Calculated properties

r²SCAN shifted to the HSE06 gap predicts that tetragonal BaAg2F4 [I4_1/a] has a lowest photon energy with direct absorption coefficient α_dir ≥ 1 μm⁻¹ of 3.87 eV, a computed absorption onset energy minus bandgap of 0.47 eV, a lowest photon energy with direct absorption coefficient α_dir ≥ 10 μm⁻¹ of 6.02 eV, an absorption coefficient at 589 nm from direct transitions of 0.00 per μm and a photovoltaic efficiency limit of a 0.5 μm film from direct optical transitions of 0.5 %.
r²SCAN shifted to the HSE06 gap predicts that PmF3 [I4/mmm] (remark: 4f levels left out) has a lowest photon energy with direct absorption coefficient α_dir ≥ 1 μm⁻¹ of 8.07 eV, a computed absorption onset energy minus bandgap of 0.84 eV, a lowest photon energy with direct absorption coefficient α_dir ≥ 10 μm⁻¹ of 9.10 eV, an absorption coefficient at 589 nm from direct transitions of 0.00 per μm and a photovoltaic efficiency limit of a 0.5 μm film from direct optical transitions of 0.0 %.
r²SCAN+rVV10 shifted to the HSE06 gap predicts that monoclinic C14H12CdN6O2S2 [P2_1/c] has a lowest photon energy with direct absorption coefficient α_dir ≥ 1 μm⁻¹ of 3.51 eV, a computed absorption onset energy minus bandgap of 0.10 eV, a lowest photon energy with direct absorption coefficient α_dir ≥ 10 μm⁻¹ of 4.90 eV, an absorption coefficient at 589 nm from direct transitions of 0.00 per μm and a photovoltaic efficiency limit of a 0.5 μm film from direct optical transitions of 1.2 %.
r²SCAN+rVV10 shifted to the HSE06 gap predicts that monoclinic CsCu2BrCl2 [P2_1/m] has a lowest photon energy with direct absorption coefficient α_dir ≥ 1 μm⁻¹ of 3.77 eV, a computed absorption onset energy minus bandgap of 0.35 eV, a lowest photon energy with direct absorption coefficient α_dir ≥ 10 μm⁻¹ of 5.38 eV, an absorption coefficient at 589 nm from direct transitions of 0.00 per μm and a photovoltaic efficiency limit of a 0.5 μm film from direct optical transitions of 0.7 %.
r²SCAN+rVV10 shifted to the HSE06 gap predicts that monoclinic C7H8O5 [C2/c] has a lowest photon energy with direct absorption coefficient α_dir ≥ 1 μm⁻¹ of 5.41 eV, a computed absorption onset energy minus bandgap of 0.02 eV, a lowest photon energy with direct absorption coefficient α_dir ≥ 10 μm⁻¹ of 6.22 eV, an absorption coefficient at 589 nm from direct transitions of 0.00 per μm and a photovoltaic efficiency limit of a 0.5 μm film from direct optical transitions of 0.0 %.
r²SCAN shifted to the HSE06 gap predicts that trigonal HgTeF6 [P-31c] has a lowest photon energy with direct absorption coefficient α_dir ≥ 1 μm⁻¹ of 3.15 eV, a computed absorption onset energy minus bandgap of 0.26 eV, a lowest photon energy with direct absorption coefficient α_dir ≥ 10 μm⁻¹ of 3.40 eV, an absorption coefficient at 589 nm from direct transitions of 0.00 per μm and a photovoltaic efficiency limit of a 0.5 μm film from direct optical transitions of 2.8 %.
r²SCAN+rVV10 shifted to the HSE06 gap gives trigonal LiBiSnCl6 [P-31c] a lowest photon energy with direct absorption coefficient α_dir ≥ 1 μm⁻¹ of 3.37 eV, a computed absorption onset energy minus bandgap of 0.02 eV, a lowest photon energy with direct absorption coefficient α_dir ≥ 10 μm⁻¹ of 3.74 eV, an absorption coefficient at 589 nm from direct transitions of 0.00 per μm and a photovoltaic efficiency limit of a 0.5 μm film from direct optical transitions of 1.8 %.
r²SCAN shifted to the HSE06 gap predicts that monoclinic SrMgF4 [P2_1/c] has a lowest photon energy with direct absorption coefficient α_dir ≥ 1 μm⁻¹ of 9.30 eV, a computed absorption onset energy minus bandgap of 0.12 eV, a lowest photon energy with direct absorption coefficient α_dir ≥ 10 μm⁻¹ of 9.88 eV, an absorption coefficient at 589 nm from direct transitions of 0.00 per μm and a photovoltaic efficiency limit of a 0.5 μm film from direct optical transitions of 0.0 %.
r²SCAN shifted to the HSE06 gap gives monoclinic K5Y2Si4O13F [P2_1/m] a lowest photon energy with direct absorption coefficient α_dir ≥ 1 μm⁻¹ of 7.34 eV, a computed absorption onset energy minus bandgap of 1.16 eV, a lowest photon energy with direct absorption coefficient α_dir ≥ 10 μm⁻¹ of 7.85 eV, an absorption coefficient at 589 nm from direct transitions of 0.00 per μm and a photovoltaic efficiency limit of a 0.5 μm film from direct optical transitions of 0.0 %.
r²SCAN shifted to the HSE06 gap predicts that monoclinic Na2LiPaS4 [P2/m] has a lowest photon energy with direct absorption coefficient α_dir ≥ 1 μm⁻¹ of 2.98 eV, a computed absorption onset energy minus bandgap of 0.20 eV, a lowest photon energy with direct absorption coefficient α_dir ≥ 10 μm⁻¹ of 3.15 eV, an absorption coefficient at 589 nm from direct transitions of 0.00 per μm and a photovoltaic efficiency limit of a 0.5 μm film from direct optical transitions of 5.1 %.
r²SCAN shifted to the HSE06 gap gives Ba2LaNbO6 [R-3] a lowest photon energy with direct absorption coefficient α_dir ≥ 1 μm⁻¹ of 4.88 eV, a computed absorption onset energy minus bandgap of 0.20 eV, a lowest photon energy with direct absorption coefficient α_dir ≥ 10 μm⁻¹ of 5.44 eV, an absorption coefficient at 589 nm from direct transitions of 0.00 per μm and a photovoltaic efficiency limit of a 0.5 μm film from direct optical transitions of 0.0 %.
r²SCAN shifted to the HSE06 gap predicts that tetragonal NaYbMo2O8 [I-4] has a lowest photon energy with direct absorption coefficient α_dir ≥ 1 μm⁻¹ of 4.26 eV, a computed absorption onset energy minus bandgap of 0.08 eV, a lowest photon energy with direct absorption coefficient α_dir ≥ 10 μm⁻¹ of 4.45 eV, an absorption coefficient at 589 nm from direct transitions of 0.00 per μm and a photovoltaic efficiency limit of a 0.5 μm film from direct optical transitions of 0.0 %.
r²SCAN shifted to the HSE06 gap predicts that Li2ZnGeS4 [Pna21] has a lowest photon energy with direct absorption coefficient α_dir ≥ 1 μm⁻¹ of 4.08 eV, a computed absorption onset energy minus bandgap of 0.18 eV, a lowest photon energy with direct absorption coefficient α_dir ≥ 10 μm⁻¹ of 4.34 eV, an absorption coefficient at 589 nm from direct transitions of 0.00 per μm and a photovoltaic efficiency limit of a 0.5 μm film from direct optical transitions of 0.0 %.
r²SCAN+rVV10 shifted to the HSE06 gap gives orthorhombic SeOF2 [Pca2_1] a lowest photon energy with direct absorption coefficient α_dir ≥ 1 μm⁻¹ of 5.71 eV, a computed absorption onset energy minus bandgap of 0.21 eV, a lowest photon energy with direct absorption coefficient α_dir ≥ 10 μm⁻¹ of 5.99 eV, an absorption coefficient at 589 nm from direct transitions of 0.00 per μm and a photovoltaic efficiency limit of a 0.5 μm film from direct optical transitions of 0.0 %.
r²SCAN+rVV10 shifted to the HSE06 gap gives trigonal AgC2N3 [P3_121] a lowest photon energy with direct absorption coefficient α_dir ≥ 1 μm⁻¹ of 4.52 eV, a computed absorption onset energy minus bandgap of 0.15 eV, a lowest photon energy with direct absorption coefficient α_dir ≥ 10 μm⁻¹ of 4.71 eV, an absorption coefficient at 589 nm from direct transitions of 0.00 per μm and a photovoltaic efficiency limit of a 0.5 μm film from direct optical transitions of 0.0 %.
r²SCAN shifted to the HSE06 gap predicts that tetragonal NaGdTiO4 [P4/nmm] has a lowest photon energy with direct absorption coefficient α_dir ≥ 1 μm⁻¹ of 4.59 eV, a computed absorption onset energy minus bandgap of 0.35 eV, a lowest photon energy with direct absorption coefficient α_dir ≥ 10 μm⁻¹ of 5.67 eV, an absorption coefficient at 589 nm from direct transitions of 0.00 per μm and a photovoltaic efficiency limit of a 0.5 μm film from direct optical transitions of 0.0 %.
r²SCAN shifted to the HSE06 gap gives monoclinic Ca3B2S6 [C2/c] a lowest photon energy with direct absorption coefficient α_dir ≥ 1 μm⁻¹ of 4.00 eV, a computed absorption onset energy minus bandgap of 0.82 eV, a lowest photon energy with direct absorption coefficient α_dir ≥ 10 μm⁻¹ of 4.42 eV, an absorption coefficient at 589 nm from direct transitions of 0.00 per μm and a photovoltaic efficiency limit of a 0.5 μm film from direct optical transitions of 0.4 %.
r²SCAN+U shifted to the HSE06 gap predicts that monoclinic CsFeScF6 [C2] has a lowest photon energy with direct absorption coefficient α_dir ≥ 1 μm⁻¹ of 4.73 eV, a computed absorption onset energy minus bandgap of 0.64 eV, a lowest photon energy with direct absorption coefficient α_dir ≥ 10 μm⁻¹ of 8.40 eV, an absorption coefficient at 589 nm from direct transitions of 0.00 per μm and a photovoltaic efficiency limit of a 0.5 μm film from direct optical transitions of 0.0 %.
r²SCAN+rVV10 shifted to the HSE06 gap predicts that TlCaSeCl [R3m] has a lowest photon energy with direct absorption coefficient α_dir ≥ 1 μm⁻¹ of 3.66 eV, a computed absorption onset energy minus bandgap of 0.54 eV, a lowest photon energy with direct absorption coefficient α_dir ≥ 10 μm⁻¹ of 3.88 eV, an absorption coefficient at 589 nm from direct transitions of 0.00 per μm and a photovoltaic efficiency limit of a 0.5 μm film from direct optical transitions of 0.8 %.
r²SCAN shifted to the HSE06 gap gives monoclinic K2Cr2SnS6 [C2/m] a lowest photon energy with direct absorption coefficient α_dir ≥ 1 μm⁻¹ of 2.80 eV, a computed absorption onset energy minus bandgap of 0.19 eV, a lowest photon energy with direct absorption coefficient α_dir ≥ 10 μm⁻¹ of 3.03 eV, an absorption coefficient at 589 nm from direct transitions of 0.00 per μm and a photovoltaic efficiency limit of a 0.5 μm film from direct optical transitions of 6.4 %.
r²SCAN shifted to the HSE06 gap gives orthorhombic Ba2MoO5 [Pna2_1] a lowest photon energy with direct absorption coefficient α_dir ≥ 1 μm⁻¹ of 4.27 eV, a computed absorption onset energy minus bandgap of 0.09 eV, a lowest photon energy with direct absorption coefficient α_dir ≥ 10 μm⁻¹ of 4.57 eV, an absorption coefficient at 589 nm from direct transitions of 0.00 per μm and a photovoltaic efficiency limit of a 0.5 μm film from direct optical transitions of 0.0 %.
r²SCAN+rVV10 shifted to the HSE06 gap predicts that C14H12BrNO [P-1] has a lowest photon energy with direct absorption coefficient α_dir ≥ 1 μm⁻¹ of 2.80 eV, a computed absorption onset energy minus bandgap of 0.01 eV, a lowest photon energy with direct absorption coefficient α_dir ≥ 10 μm⁻¹ of 4.11 eV, an absorption coefficient at 589 nm from direct transitions of 0.00 per μm and a photovoltaic efficiency limit of a 0.5 μm film from direct optical transitions of 5.1 %.
r²SCAN+rVV10 shifted to the HSE06 gap predicts that C6H6CdN10O2S [P-1] has a lowest photon energy with direct absorption coefficient α_dir ≥ 1 μm⁻¹ of 4.23 eV, a computed absorption onset energy minus bandgap of 0.02 eV, a lowest photon energy with direct absorption coefficient α_dir ≥ 10 μm⁻¹ of 5.13 eV, an absorption coefficient at 589 nm from direct transitions of 0.00 per μm and a photovoltaic efficiency limit of a 0.5 μm film from direct optical transitions of 0.0 %.
r²SCAN shifted to the HSE06 gap gives HgCd(CO3)2 [C2/c] a lowest photon energy with direct absorption coefficient α_dir ≥ 1 μm⁻¹ of 4.03 eV, a computed absorption onset energy minus bandgap of 0.82 eV, a lowest photon energy with direct absorption coefficient α_dir ≥ 10 μm⁻¹ of 5.10 eV, an absorption coefficient at 589 nm from direct transitions of 0.00 per μm and a photovoltaic efficiency limit of a 0.5 μm film from direct optical transitions of 0.3 %.